{"compound": "a-Al₂O₃ on ZnO(112̄0)", "system": "Al atom (bonded to 6 O at 1.82 to 2.25 Å; 2.6 Å into the amorphous Al2O3 from the interface) in a stack", "method": "HSE06 ΔSCF", "remark": "atoms' shifts narrowly missed their lab check; one small model of the interface; the frozen core made Al's shifts 12% off in test molecules", "Al 2p core-level shift with respect to the mean binding energy in the a-Al₂O₃ interior [eV]": -0.21}
{"compound": "bare a-InGaZnO₄", "system": "C atom (bonded to 3 H and Ga, and to Zn of the surface) of intact adsorbed GaMe3, coverage 0.86 per nm²", "method": "r²SCAN on r²SCAN+rVV10 geometries", "remark": "one small patch, and a learned potential made the glass; at best metastable, as a reacted form is lower", "Bader effective charge of carbon in the ground state [e]": -0.49, "net Bader charge of the core-ionized carbon atom, core-hole charge included [e]": -1.26, "Bader electrons gained by the adsorbate upon core-hole creation (overestimates the charge transfer)": 0.22}
{"compound": "adsorbed O atom on TiN(100) with mixed N–Ti termination", "method": "RPBE//rev-vdW-DF2", "remark": "the same calculation in rev-vdW-DF2 missed its lab check", "ΔE_form (ref. H₂O(g) and H₂(g)) [eV]": -0.57}
{"compound": "amorphous 2:1:3 indium-gallium-zinc oxide", "system": "Zn atom (neighbours O at 1.96, 1.99 and 2.08 Å; H at 1.61 Å; nearest metal Zn at 2.89 Å; 1.61 Å from the defect) at an O vacancy holding one H (charge -1; as H on metal; the missing O was bonded to 1 In and 2 Zn; nearest metals Zn at 1.9 Å, Zn at 2.2 Å, In at 2.4 Å, In at 2.8 Å and Zn at 3.1 Å)", "method": "HSE06 ΔSCF on r²SCAN geometries", "remark": "not checked against measurements; a learned potential made the glass; it may ionize in a larger cell; metals trap two of the electrons, and in HSE06 such forms are almost never as stable as charge +1; without the cell's charged background, about 0.2 eV higher per unit of positive charge", "core-electron binding energy shift ΔCEBE of Zn 2p from the Zn mean in the defect-free film [eV]": 0.31}
{"compound": "reaction AlCpI* → AlI* + (Cp)* on Al-terminated Al3Ta(110)", "method": "rev-vdW-DF2", "remark": "this method puts whole depositions too far uphill; the surface itself rearranges", "ΔE_rxn (species adsorbed separately) [eV]": 0.38}
{"compound": "amorphous Si₃N₄ surface with 4.3 NH₂ nm⁻² and 4.3 NH nm⁻²", "system": "reaction N-H* + MoO2Br2 → N-MoO2Br* + HBr at a full inhibitor layer of acetic acid (bound by AcOH + NH2* → C2H3O2* + NH3; 4.3 per nm²), less one molecule per cell,, 1.16 nm² cell, gas at 10 Pa", "method": "transition-state theory on HSE06-D3(BJ)//r²SCAN+rVV10", "remark": "not checked against measurements; its edge-sharing tetrahedra may be unusually reactive; one patch of a glass that a learned potential made; the slab has a lower form; with estimated vibrations", "log10 of the net rate per site in s⁻¹ at 250 °C, for this reaction in the absence of competing ones": 0.5, "log10 of the net rate per site in s⁻¹ at 400 °C, for this reaction in the absence of competing ones": 0.7, "log10 of the net rate per site in s⁻¹ at 550 °C, for this reaction in the absence of competing ones": 0.5}
{"compound": "all-amorphous Al₂O₃-on-SiO₂ stack", "system": "Al atom (bonded to 3 O at 1.73 to 1.88 Å; 1.6 Å from the defect's centre; 1.1 Å into the amorphous Al2O3 from the interface) at an O vacancy (charge 0; 1.2 Å into the amorphous Al2O3 from the interface) in a stack", "method": "r²SCAN ΔSCF on HSE06 geometries", "remark": "atoms' shifts narrowly missed their lab check; one small model of the interface; the frozen core made Al's shifts 12% off in test molecules", "ΔEB(Al 2p) relative to the same atom in the defect-free system [eV]": -1.24}
{"compound": "SiI4 adsorbed on a free monolayer of MoS2", "system": "coverage 0.72 per nm², intact", "method": "rev-vdW-DF2//r²SCAN+rVV10", "remark": "not checked against measurements", "adsorption energy (negative if bound) [eV]": -0.55}
{"compound": "orthorhombic ordered Hf₀.₅Zr₀.₅O₂", "space_group": "Cmmm, orthorhombic", "system": "zinc-for-hafnium substitution", "method": "HSE06", "remark": "this charge state isn't settled", "Zn–O nearest-neighbour bond length for charge +1 [angstrom]": 1.91, "Zn displacement from the ideal lattice site, charge state +1 [angstrom]": 0.53, "Zn–O nearest-neighbour bond length for charge -2 [angstrom]": 2.10, "Zn displacement from the ideal lattice site, charge state -2 [angstrom]": 0.01}
{"compound": "dissociative ionization of gas-phase AlCl(NH₃) by electron impact to give Al(NH₃)⁺ + Cl + 2e⁻", "method": "B2GP-PLYP-D3(BJ)//ωB97X-D3(BJ)", "remark": "not checked against measurements", "Eth (thermochemical, 0 K) [eV]": 9.98}
{"compound": "SiCl₂SiCl₃ adsorbate on the Ni/Si-terminated NiSi(111) facet", "method": "r²SCAN+rVV10//rev-vdW-DF2", "remark": "the same calculation in rev-vdW-DF2 missed its lab check", "formation energy referenced to gas-phase HCl, SiH₄ and H₂ [eV]": -5.53}
{"compound": "clean (112̄0) surface of GaN", "system": "reaction Mg(C5H5)2(g) → MgC5H5* + C5H5* (dissociative adsorption; MgC5H5 goes to the Ga atom and C5H5 to the N atom) at two top atoms that surface each other across a trough (bare Ga and bare N), 1.14 nm² cell", "method": "r²SCAN+rVV10", "remark": "crowded by its periodic images; the saddle covers only a later part of the step", "d(Mg–Ga) at the TS (bond formed) [angstrom]": 2.93, "d(C–N) at the TS (bond formed) [angstrom]": 1.91, "TS bond length r(Mg–C), shortest of 5 bonds broken in the reaction [angstrom]": 2.31, "length of the longest of 5 scissile Mg–C bonds in the TS geometry [angstrom]": 4.45, "lower bound on the imaginary frequency of the transition state [1/cm]": 325}